DFT results

formula; symmetry; theory; atomic volume [Å³ per atom]
Hf4GaC2As; P-6m2; r2SCAN meta-GGA; 16
orthorhombic CaIrZnSn; Amm2, No. 38; r2SCAN meta-GGA; 21